Calculated properties

r²SCAN predicts that La2YGe2 in P4/mbm has a bulk elastic modulus of 63 GPa. r²SCAN predicts that ErIrGa intermetallic in Pnma, No. 62 has a bulk elastic modulus of 140 GPa. r²SCAN predicts that the lanthanum scandium zirconium oxide La2ScZrO in P4/mmm, No. 123 has a bulk elastic modulus of 66 GPa. r²SCAN predicts that Y2Ni2Pt intermetallic in Immm, No. 71 has a bulk elastic modulus of 121 GPa. r2SCAN+rVV10 gives La2Ge2Bi in Cmmm a bulk elastic modulus of 64 GPa. r²SCAN gives cesium nitridotrioxoosmate(VIII) in Pnma, No. 62 a bulk elastic modulus of 18 GPa. r²SCAN gives BaWTeO5F2 in P21/c a bulk elastic modulus of 44 GPa. r²SCAN gives the vanadium chromium boride V3Cr3B4 in Amm2, No. 38 a bulk elastic modulus of 294 GPa.